Relaxed structures from a DFT study of Zn at the Σ5 (310)[001] symmetric tilt grain boundary in fcc Al

They can include metastable forms and reference structures, such as a clean host or a free molecule. Learned potentials proposed many of the starting structures, and made any amorphous part.

A slab (Al175Zn), relaxed in r2SCAN with the first 24 atoms held:
176
Lattice="7.9893 6.3161 0 -7.9893 6.3161 0 0 0 40.44" pbc="T T F"
Al -0.998 3.526 19.047
Al 2.997 3.526 19.047
Al -0.998 9.842 19.047
Al 2.997 9.842 19.047
Al -2.995 5.48 19.573
Al 0.999 5.48 19.573
Al 4.994 5.48 19.573
Al 0.999 11.796 19.573
Al -2.995 2.933 20.843
Al 0.999 2.933 20.843
Al -2.995 9.249 20.843
Al 0.999 9.249 20.843
Al -0.998 0.877 21.005
Al -4.992 7.193 21.005
Al -0.998 7.193 21.005
Al 2.997 7.193 21.005
Al -2.995 5.362 22.151
Al 0.999 5.362 22.151
Al 4.994 5.362 22.151
Al 0.999 11.678 22.151
Al -0.998 3.425 22.66
Al 2.997 3.425 22.66
Al -0.998 9.741 22.66
Al 2.997 9.741 22.66
Al -0.992 3.565 6.561
Al 3.004 3.565 6.561
Al -0.991 9.881 6.561
Al 3.003 9.881 6.561
Al -2.988 5.395 7.04
Al 1.007 5.394 7.04
Al 5.002 5.395 7.04
Al 1.007 11.711 7.041
Al -0.991 1.015 7.596
Al -4.985 7.332 7.596
Al -0.991 7.331 7.596
Al 3.004 7.331 7.596
Al -2.988 2.885 8.354
Al 1.007 2.884 8.354
Al -2.988 9.2 8.354
Al 1.007 9.2 8.354
Al -4.988 4.796 9.002
Al -0.993 4.796 9.002
Al 3.001 4.796 9.002
Al -0.994 11.112 9.002
Al -6.984 6.68 9.563
Al -2.989 6.68 9.562
Al 1.006 6.68 9.563
Al 5 6.68 9.562
Al -0.992 2.227 10.222
Al -4.987 8.543 10.222
Al -0.992 8.543 10.222
Al 3.002 8.543 10.221
Al -2.99 4.116 10.87
Al 1.004 4.117 10.87
Al 4.999 4.116 10.87
Al 1.004 10.433 10.87
Al -4.985 6.024 11.488
Al -0.99 6.024 11.488
Al 3.004 6.024 11.488
Al 6.999 6.024 11.488
Al 1.004 1.595 12.11
Al -2.99 7.911 12.11
Al 1.005 7.911 12.11
Al 4.999 7.911 12.11
Al -0.993 3.501 12.752
Al 3.002 3.501 12.752
Al -0.993 9.818 12.752
Al 3.002 9.817 12.752
Al -2.992 5.416 13.377
Al 1.003 5.416 13.377
Al 4.997 5.416 13.377
Al 1.003 11.733 13.377
Al -0.998 0.994 14.018
Al -4.992 7.311 14.019
Al -0.998 7.311 14.019
Al 2.997 7.31 14.018
Al -2.994 2.892 14.642
Al 1.001 2.892 14.642
Al -2.994 9.208 14.642
Al 1.001 9.208 14.642
Al -4.989 4.796 15.268
Al -0.994 4.796 15.269
Al 3.001 4.796 15.268
Al -0.994 11.112 15.268
Al -6.986 6.692 15.902
Al -2.991 6.692 15.903
Al 1.004 6.691 15.902
Al 4.998 6.692 15.902
Al -0.996 2.263 16.552
Al -4.99 8.579 16.552
Al -0.996 8.579 16.552
Al 2.999 8.579 16.552
Al -2.992 4.156 17.125
Al 1.003 4.156 17.125
Al 4.998 4.156 17.125
Al 1.002 10.472 17.125
Al -4.991 6.08 17.802
Al -0.996 6.081 17.803
Al 2.999 6.08 17.802
Al 6.993 6.08 17.802
Al 0.998 1.625 18.452
Al -2.996 7.942 18.453
Al 0.999 7.941 18.452
Al 4.993 7.941 18.452
Al 1.001 1.539 23.234
Al -2.994 7.855 23.233
Al 1.001 7.856 23.233
Al 4.995 7.855 23.233
Al -4.992 5.987 23.89
Al -0.996 5.988 23.889
Al 2.998 5.988 23.89
Al 6.993 5.987 23.891
Al -2.995 4.052 24.574
Al 1 4.052 24.574
Al 4.995 4.054 24.573
Al 1 10.368 24.573
Al -0.998 2.17 25.16
Al -4.992 8.486 25.16
Al -0.997 8.485 25.16
Al 2.997 8.485 25.16
Al -6.992 6.596 25.792
Al -2.997 6.595 25.791
Al 0.999 6.595 25.792
Al 4.992 6.595 25.793
Al -4.996 4.693 26.426
Al -1.001 4.694 26.425
Al 2.993 4.694 26.426
Al -1.001 11.011 26.428
Al -2.997 2.79 27.067
Al 0.998 2.791 27.065
Al -2.997 9.11 27.061
Al 0.999 9.106 27.067
Al -0.996 0.882 27.69
Al -4.992 7.196 27.688
Al -0.996 7.196 27.688
Al 2.997 7.198 27.69
Al -2.996 5.294 28.329
Al 0.999 5.295 28.331
Al 4.995 5.298 28.331
Al 1.002 11.611 28.333
Al -0.996 3.405 28.956
Al 2.999 3.405 28.952
Al -0.992 9.721 28.951
Al 3.001 9.722 28.955
Al 1.002 1.496 29.576
Al -2.994 7.82 29.558
Al 0.999 7.813 29.576
Al 4.994 7.814 29.581
Al -4.985 5.931 30.226
Al -1.005 5.931 30.227
Al 2.995 5.926 30.224
Al 6.995 5.925 30.224
Al -2.995 4.067 30.887
Al 0.995 4.063 30.886
Al 4.993 4.065 30.879
Al 1.004 10.378 30.884
Al -0.998 2.177 31.449
Al -4.987 8.49 31.436
Al -1.002 8.489 31.435
Al 2.995 8.493 31.448
Zn -2.992 6.586 32.027
Al -6.981 6.579 32.091
Al 0.997 6.578 32.092
Al 4.997 6.583 32.095
Al -4.977 4.703 32.849
Al -1.015 4.703 32.847
Al 2.996 4.708 32.849
Al -0.997 11.025 32.851
Al -2.995 2.765 33.415
Al 1.019 2.76 33.403
Al -2.994 9.074 33.391
Al 0.98 9.075 33.405
Al -0.989 0.942 33.89
Al -4.952 7.236 33.861
Al -1.037 7.234 33.861
Al 2.99 7.259 33.891

A slab (Al175Zn), relaxed in r2SCAN with the first 24 atoms held:
176
Lattice="7.9893 6.3161 0 -7.9893 6.3161 0 0 0 40.44" pbc="T T F"
Al -0.998 3.526 19.047
Al 2.997 3.526 19.047
Al -0.998 9.842 19.047
Al 2.997 9.842 19.047
Al -2.995 5.48 19.573
Al 0.999 5.48 19.573
Al 4.994 5.48 19.573
Al 0.999 11.796 19.573
Al -2.995 2.933 20.843
Al 0.999 2.933 20.843
Al -2.995 9.249 20.843
Al 0.999 9.249 20.843
Al -0.998 0.877 21.005
Al -4.992 7.193 21.005
Al -0.998 7.193 21.005
Al 2.997 7.193 21.005
Al -2.995 5.362 22.151
Al 0.999 5.362 22.151
Al 4.994 5.362 22.151
Al 0.999 11.678 22.151
Al -0.998 3.425 22.66
Al 2.997 3.425 22.66
Al -0.998 9.741 22.66
Al 2.997 9.741 22.66
Al -0.991 3.566 6.56
Al 3.004 3.566 6.56
Al -0.991 9.882 6.56
Al 3.003 9.883 6.56
Al -2.987 5.396 7.039
Al 1.007 5.396 7.039
Al 5.002 5.396 7.039
Al 1.007 11.712 7.04
Al -0.99 1.016 7.595
Al -4.985 7.332 7.595
Al -0.99 7.332 7.595
Al 3.004 7.332 7.595
Al -2.987 2.885 8.353
Al 1.007 2.885 8.354
Al -2.987 9.201 8.354
Al 1.007 9.201 8.354
Al -4.988 4.797 9.001
Al -0.993 4.797 9.001
Al 3.002 4.797 9.001
Al -0.993 11.113 9.001
Al -6.984 6.681 9.562
Al -2.989 6.681 9.562
Al 1.006 6.681 9.562
Al 5.001 6.681 9.562
Al -0.992 2.228 10.22
Al -4.987 8.544 10.221
Al -0.992 8.544 10.221
Al 3.002 8.544 10.221
Al -2.99 4.117 10.869
Al 1.004 4.117 10.869
Al 4.999 4.117 10.869
Al 1.004 10.433 10.869
Al -4.985 6.024 11.488
Al -0.99 6.024 11.487
Al 3.004 6.024 11.488
Al 6.999 6.025 11.487
Al 1.004 1.596 12.11
Al -2.99 7.912 12.11
Al 1.004 7.912 12.11
Al 4.999 7.912 12.11
Al -0.993 3.502 12.751
Al 3.002 3.502 12.751
Al -0.993 9.818 12.751
Al 3.002 9.818 12.751
Al -2.992 5.417 13.377
Al 1.003 5.417 13.377
Al 4.998 5.417 13.377
Al 1.002 11.733 13.377
Al -0.998 0.995 14.018
Al -4.992 7.311 14.018
Al -0.997 7.311 14.018
Al 2.997 7.311 14.018
Al -2.994 2.892 14.642
Al 1.001 2.892 14.642
Al -2.994 9.208 14.642
Al 1.001 9.208 14.642
Al -4.989 4.797 15.268
Al -0.994 4.797 15.268
Al 3.001 4.797 15.268
Al -0.994 11.113 15.268
Al -6.986 6.692 15.902
Al -2.991 6.692 15.902
Al 1.004 6.692 15.902
Al 4.998 6.692 15.902
Al -0.995 2.263 16.552
Al -4.99 8.579 16.552
Al -0.995 8.579 16.552
Al 2.999 8.579 16.552
Al -2.992 4.156 17.125
Al 1.003 4.156 17.125
Al 4.997 4.157 17.125
Al 1.003 10.472 17.125
Al -4.991 6.08 17.802
Al -0.996 6.08 17.802
Al 2.998 6.08 17.802
Al 6.993 6.081 17.802
Al 0.999 1.625 18.453
Al -2.996 7.941 18.452
Al 0.999 7.941 18.453
Al 4.993 7.941 18.452
Al 1.001 1.539 23.234
Al -2.994 7.855 23.233
Al 1.001 7.856 23.233
Al 4.996 7.856 23.234
Al -4.991 5.988 23.889
Al -0.996 5.987 23.891
Al 2.998 5.988 23.89
Al 6.994 5.987 23.892
Al -2.995 4.051 24.573
Al 1 4.052 24.573
Al 4.995 4.053 24.574
Al 1.001 10.369 24.574
Al -0.997 2.168 25.16
Al -4.99 8.486 25.16
Al -0.997 8.485 25.159
Al 2.996 8.486 25.16
Al -6.99 6.595 25.793
Al -2.997 6.594 25.79
Al 0.999 6.595 25.791
Al 4.992 6.595 25.793
Al -4.998 4.693 26.427
Al -1.001 4.694 26.426
Al 2.996 4.694 26.426
Al -1.001 11.011 26.427
Al -2.997 2.792 27.064
Al 1 2.792 27.065
Al -2.992 9.105 27.068
Al 0.995 9.105 27.068
Al -0.996 0.881 27.688
Al -4.991 7.197 27.689
Al -0.997 7.195 27.686
Al 2.999 7.197 27.688
Al -2.996 5.298 28.329
Al 1.002 5.298 28.329
Al 4.999 5.294 28.335
Al 0.999 11.61 28.335
Al -0.994 3.407 28.951
Al 3.006 3.405 28.951
Al -0.994 9.717 28.961
Al 2.998 9.723 28.951
Al 1.002 1.499 29.575
Al -2.992 7.815 29.572
Al 0.999 7.816 29.575
Al 4.995 7.817 29.575
Al -4.993 5.93 30.219
Al -0.996 5.93 30.218
Al 2.998 5.929 30.221
Al 6.992 5.931 30.224
Al -2.996 4.067 30.879
Al 1 4.067 30.878
Al 5.007 4.059 30.887
Al 0.991 10.375 30.885
Al -0.997 2.186 31.444
Al -4.992 8.5 31.443
Zn -0.995 8.489 31.399
Al 2.998 8.501 31.444
Al -6.988 6.588 32.089
Al -2.989 6.598 32.082
Al 1.001 6.597 32.082
Al 5.001 6.586 32.091
Al -4.989 4.72 32.846
Al -0.997 4.724 32.847
Al 2.995 4.719 32.844
Al -0.995 11.025 32.861
Al -2.994 2.784 33.405
Al 1.001 2.784 33.404
Al -2.983 9.098 33.402
Al 0.992 9.099 33.406
Al -0.996 7.288 33.845
Al -0.995 0.954 33.887
Al -4.992 7.27 33.887
Al 3 7.27 33.886

A slab (Al175Zn), relaxed in r2SCAN with the first 24 atoms held:
176
Lattice="7.9893 6.3161 0 -7.9893 6.3161 0 0 0 40.44" pbc="T T F"
Al -0.998 3.526 19.047
Al 2.997 3.526 19.047
Al -0.998 9.842 19.047
Al 2.997 9.842 19.047
Al -2.995 5.48 19.573
Al 0.999 5.48 19.573
Al 4.994 5.48 19.573
Al 0.999 11.796 19.573
Al -2.995 2.933 20.843
Al 0.999 2.933 20.843
Al -2.995 9.249 20.843
Al 0.999 9.249 20.843
Al -0.998 0.877 21.005
Al -4.992 7.193 21.005
Al -0.998 7.193 21.005
Al 2.997 7.193 21.005
Al -2.995 5.362 22.151
Al 0.999 5.362 22.151
Al 4.994 5.362 22.151
Al 0.999 11.678 22.151
Al -0.998 3.425 22.66
Al 2.997 3.425 22.66
Al -0.998 9.741 22.66
Al 2.997 9.741 22.66
Al -0.991 3.566 6.565
Al 3.003 3.575 6.551
Al 3.002 9.811 6.581
Al -0.992 9.882 6.566
Al -3.01 5.37 7.037
Al 1.013 5.412 7.046
Al 4.995 5.411 7.045
Al 1.028 11.686 7.037
Al -0.978 1.007 7.589
Al -4.985 7.334 7.589
Al -1.004 7.324 7.59
Zn 3.005 7.339 7.657
Al -2.987 2.863 8.357
Al 1.013 2.892 8.351
Al -2.994 9.209 8.351
Al 1.006 9.179 8.359
Al -4.989 4.789 9
Al -0.998 4.793 9.002
Al 3.001 4.818 8.987
Al -0.99 11.11 9.001
Al -6.981 6.679 9.557
Al -2.992 6.679 9.557
Al 0.999 6.679 9.571
Al 5.007 6.679 9.569
Al -0.987 2.227 10.22
Al -4.987 8.546 10.22
Al -0.997 8.543 10.221
Al 3.002 8.545 10.236
Al -2.989 4.115 10.871
Al 1.008 4.118 10.868
Al 4.995 4.118 10.867
Al 1.003 10.432 10.87
Al -4.985 6.023 11.485
Al -0.992 6.021 11.488
Al 3.004 6.023 11.488
Al 7 6.022 11.489
Al 1.004 1.594 12.109
Al -2.991 7.91 12.108
Al 1.001 7.911 12.116
Al 5.001 7.911 12.114
Al -0.991 3.5 12.749
Al 3.002 3.499 12.751
Al -0.995 9.816 12.752
Al 3.002 9.817 12.755
Al -2.993 5.415 13.375
Al 1.003 5.414 13.377
Al 4.997 5.415 13.378
Al 1.003 11.731 13.377
Al -0.997 0.992 14.019
Al -4.993 7.308 14.017
Al -0.999 7.309 14.019
Al 2.997 7.309 14.02
Al -2.993 2.89 14.644
Al 1.001 2.89 14.642
Al -2.994 9.207 14.642
Al 1.001 9.208 14.643
Al -4.989 4.795 15.269
Al -0.994 4.796 15.268
Al 3 4.796 15.268
Al -0.994 11.112 15.268
Al -6.985 6.691 15.903
Al -2.992 6.691 15.903
Al 1.003 6.691 15.903
Al 4.998 6.691 15.903
Al -0.995 2.263 16.553
Al -4.99 8.579 16.552
Al -0.996 8.579 16.552
Al 2.999 8.579 16.552
Al -2.992 4.155 17.125
Al 1.003 4.155 17.126
Al 4.997 4.156 17.125
Al 1.002 10.472 17.125
Al -4.992 6.081 17.803
Al -0.996 6.08 17.802
Al 2.998 6.08 17.804
Al 6.993 6.08 17.802
Al 0.999 1.626 18.452
Al -2.996 7.942 18.453
Al 0.999 7.941 18.452
Al 4.994 7.941 18.452
Al 1.001 1.539 23.233
Al -2.994 7.855 23.233
Al 1.001 7.855 23.233
Al 4.995 7.855 23.233
Al -4.991 5.987 23.891
Al -0.996 5.987 23.891
Al 2.998 5.987 23.891
Al 6.993 5.987 23.891
Al -2.995 4.052 24.573
Al 1 4.053 24.573
Al 4.995 4.052 24.573
Al 1 10.369 24.573
Al -0.998 2.169 25.159
Al -4.993 8.485 25.16
Al -0.998 8.485 25.159
Al 2.997 8.486 25.159
Al -6.992 6.596 25.792
Al -2.998 6.596 25.792
Al 0.997 6.596 25.792
Al 4.992 6.596 25.792
Al -4.996 4.695 26.426
Al -1.002 4.695 26.426
Al 2.993 4.695 26.426
Al -1.002 11.011 26.426
Al -2.997 2.792 27.065
Al 0.998 2.792 27.064
Al -2.997 9.109 27.064
Al 0.998 9.109 27.064
Al -0.997 0.882 27.689
Al -4.992 7.199 27.689
Al -0.997 7.198 27.688
Al 2.997 7.198 27.689
Al -2.995 5.297 28.331
Al 1 5.297 28.331
Al 4.995 5.297 28.331
Al 1 11.613 28.331
Al -0.994 3.404 28.954
Al 3 3.404 28.954
Al -0.994 9.72 28.954
Al 3 9.72 28.954
Al 1 1.497 29.577
Al -2.995 7.813 29.576
Al 1 7.813 29.576
Al 4.995 7.813 29.577
Al -4.993 5.926 30.222
Al -0.998 5.926 30.222
Al 2.996 5.926 30.222
Al 6.991 5.926 30.222
Al -2.995 4.061 30.881
Al 1 4.061 30.881
Al 4.994 4.061 30.881
Al 1 10.377 30.881
Al -0.998 2.177 31.444
Al -4.993 8.493 31.444
Al -0.998 8.493 31.443
Al 2.996 8.493 31.444
Al -6.987 6.581 32.089
Al -2.992 6.581 32.089
Al 1.002 6.581 32.089
Al 4.997 6.581 32.089
Al -4.992 4.712 32.847
Al -0.998 4.711 32.847
Al 2.996 4.711 32.847
Al -0.998 11.028 32.847
Al -2.995 2.774 33.404
Al 1 2.773 33.404
Al -2.995 9.089 33.404
Al 1 9.09 33.403
Al -0.997 0.945 33.886
Al -4.991 7.261 33.887
Al -0.997 7.261 33.886
Al 2.997 7.261 33.887
